First-principles data

HSE06 hybrid DFT run on SnSi₂GeSe₈ (C2) finished: Hill shear modulus = 12.59 GPa, VRH Young's modulus = 30.73 GPa, ΔE_mix vs. C2 SnGe₃Se₈ and C2 SnSi₃Se₈ = -5.058 meV atom⁻¹, νH = 0.220, polycrystalline longitudinal elastic wave velocity vl = 2.885 km s⁻¹, S-wave velocity of the polycrystalline material = 1.728 km s⁻¹
HSE06 hybrid DFT run on Sr2Au3CuGa4 (C222), neutral Cu interstitial, 30-atom cell, from the pure elements (remark: doubtful: it includes the strain energy of another functional's geometry) finished: formation energy E_f = 0.90 eV
HSE06 hybrid DFT run on Y₂Sc₃InN₆ (P2/m), oxygen replacing nitrogen (next to 4 Sc and 2 Y), 1-in-12 replacement finished: theoretical maximum bandgap in the neighbourhood of the Fermi energy = 1.570 eV, theoretical electronic gap between occupied and empty levels = 0.000 eV
r2SCAN meta-GGA run on Rb2MnBr4 (I4/mmm) finished: theoretical maximum bandgap in the neighbourhood of the Fermi energy = 3.385 eV, theoretical electronic gap between occupied and empty levels = 3.385 eV
r²SCAN+SOC run on Mg2Ir2Si (P4/mbm), (100) surface, 6.1 Å film finished: electronic density of states near the Fermi level (within about 0.2 eV) = 0.517 states/eV per atom
HISS run on CsRbPdSe₂(100) slab (Imm2), 3.8 Å thin film finished: theoretical bandgap energy = 1.66 eV
PET-OMat-S+D3(BJ) (machine-learned potential) run on RbVN₂ (Fd-3m), neutral nitrogen vacancy defect, pure-element reservoirs, 32-atom supercell finished: formation energy E_f = 2.31 eV
r²SCAN+SOC run on HfTi₅N₆ (P4/mmm), neutral titanium-on-hafnium antisite, pure-element reservoirs, 48-atom supercell (remark: doubtful: it includes the strain energy of another functional's geometry) finished: formation energy E_f = -0.29 eV
r2SCAN meta-GGA run on Ti3O4 (Fmmm) finished: unit-cell edge length a = 5.831 angstrom, lattice parameter b = 5.858 angstrom, cell length c = 8.175 angstrom, mass per unit volume = 4.939 g/cm^3, average nearest-neighbour interatomic distance = 2.054 angstrom, avg. distance from Ti to its 6 NNs = 2.064 angstrom
r2SCAN meta-GGA run on Ti₄NbN₅ (Fmmm) finished: electronic density of states near the Fermi level (within about 0.4 eV) = 0.430 states/eV per atom
HSE06 hybrid DFT run on HfGa₂Al₃ (P-4m2) finished: electronic density of states near the Fermi level (within about 0.4 eV) = 0.297 states/eV per atom
WC run on Sr6CuAg5Zn6 (P-62m) (remark: doubtful: it includes the strain energy of another functional's geometry) finished: ΔE_mix vs. P-62m SrAgZn and P-62m SrCuZn = -4.453 meV atom⁻¹
DFT (PBEsol) run on ScTe₂ (Immm) finished: V/N = 25.9 Å^3/atom
r2SCAN meta-GGA run on K₃Ta₂NbO₉ (Cmmm), neutral oxygen vacancy defect (site 2 of 4), cell size N_atoms = 30 finished: mean radial shift ⟨Δr⟩ of the defect's first neighbours (negative if inward) = 0.057 angstrom, largest displacement of a host atom = 0.073 angstrom
r2SCAN meta-GGA run on Hf₄PdCu(110) slab (P4/mmm), 6.7 Å thin film finished: surface energy = 2.02 J/m²
r2SCAN meta-GGA run on Cd₂GeSe₄ (I-42m) finished: electron band mass = 0.19 mₑ
DFT-LDA run on skippenite (Bi2Se2Te) (R-3m), Zn substituting for Bi, 1 in 14 (remark: doubtful: it includes the strain energy of another functional's geometry) finished: substitution energy = 0.34 eV
rVV10 run on TiSn₃S₆Se₂ (P3m1), neutral selenium vacancy defect (site 1 of 2), pure-element reservoirs, 36-atom supercell finished: formation energy E_f = 0.81 eV
r2SCAN meta-GGA run on Sc₂TiMnSi₂ (P-4m2), copper replacing manganese, 1-in-4 replacement (remark: doubtful) finished: unit-cell edge length a = 3.849 angstrom, cell length c = 7.003 angstrom, average distance from the dopant site to its 8 nearest neighbors = 2.665 angstrom, change in average atomic volume = -0.384 %
r2SCAN meta-GGA run on La₂ScRh₄P₃ (P-4m2), arsenic replacing phosphorus (8-fold site), 1-in-12 replacement finished: unit-cell edge length a = 4.039 angstrom, cell length c = 10.90 angstrom, average distance from the dopant site to its 8 nearest neighbors = 2.780 angstrom, change in average atomic volume = 0.556 %
HSE06 hybrid DFT run on MgHfCu4 (F-43m) finished: electronic density of states near the Fermi level (within about 0.4 eV) = 0.293 states/eV per atom
HSE06 hybrid DFT run on Na₂ZnPH(100) slab (P2₁/m), 12.0 Å thin film finished: surface energy = 0.28 J/m²
r²SCAN+rVV10 run on Ba3Sn2O7 (I4/mmm) finished: theoretical maximum bandgap in the neighbourhood of the Fermi energy = 2.605 eV, theoretical electronic gap between occupied and empty levels = 2.605 eV
HSE06 hybrid DFT run on Fe₃Pd₁₃ (Amm2), platinum replacing palladium (site 3 of 7), 1-in-26 replacement finished: electronic density of states near the Fermi level (within about 0.4 eV) = 0.426 states/eV per atom, spin polarization near EF = -50.24 %, net magnetic moment of the simulation cell (spin only) = 28.91 μ_B, maximum local spin moment = 3.825 μ_B